r2SCAN+rVV10 shifted to the HSE06 gap gives triclinic C15H12BrFN2O4 (P1, no. 1) a long-wavelength index of refraction of 1.76, an optical dielectric constant of 3.11, a n at 589 nm of 1.80, a long-wavelength birefringence of 0.255, a birefringence at a wavelength of 589 nm of 0.284 and a reciprocal dispersive power of 26.
r2SCAN+rVV10 shifted to the HSE06 gap predicts that monoclinic C6H16N4O6 (P2_1/c, no. 14) has a long-wavelength index of refraction of 1.61, an optical dielectric constant of 2.59, a n at 589 nm of 1.63, a long-wavelength birefringence of 0.160, a birefringence at a wavelength of 589 nm of 0.172 and a reciprocal dispersive power of 56.
r2SCAN+U shifted to the HSE06 gap predicts that triclinic RaFe2P4O14 (P-1, no. 2) has a long-wavelength index of refraction of 1.69, an optical dielectric constant of 2.86, a n at 589 nm of 1.72, a long-wavelength birefringence of 0.037, a birefringence at a wavelength of 589 nm of 0.043 and a reciprocal dispersive power of 29.
r2SCAN+rVV10 shifted to the HSE06 gap gives monoclinic LiSnN3H6 (P2_1/c, no. 14) a long-wavelength index of refraction of 1.84, an optical dielectric constant of 3.38, a n at 589 nm of 1.91, a long-wavelength birefringence of 0.030, a birefringence at a wavelength of 589 nm of 0.044 and a reciprocal dispersive power of 15.
r2SCAN+U shifted to the HSE06 gap gives ZnMn3O6 (P21/c) a long-wavelength index of refraction of 2.40, an optical dielectric constant of 5.74, a n at 589 nm of 2.56, a long-wavelength birefringence of 0.261, a birefringence at a wavelength of 589 nm of 0.311 and a direct optical absorption onset E_onset at 1 μm⁻¹ of 2.52 eV.
r2SCAN+rVV10 shifted to the HSE06 gap predicts that monoclinic Pb3CsBr7 (C2/m, no. 12) has a long-wavelength index of refraction of 2.20, an optical dielectric constant of 4.86, a n at 589 nm of 2.33, a long-wavelength birefringence of 0.113, a birefringence at a wavelength of 589 nm of 0.159 and a reciprocal dispersive power of 13.
r2SCAN+rVV10 shifted to the HSE06 gap predicts that KYCdCl6 (P-31c) has a long-wavelength index of refraction of 1.69, an optical dielectric constant of 2.86, a n at 589 nm of 1.72, a long-wavelength birefringence of 0.019, a birefringence at a wavelength of 589 nm of 0.021 and a reciprocal dispersive power of 40.
r2SCAN shifted to the HSE06 gap predicts that orthorhombic Bi3O2F5 (Pnma, no. 62) has a long-wavelength index of refraction of 1.99, an optical dielectric constant of 3.97, a n at 589 nm of 2.04, a long-wavelength birefringence of 0.035, a birefringence at a wavelength of 589 nm of 0.038 and a reciprocal dispersive power of 31.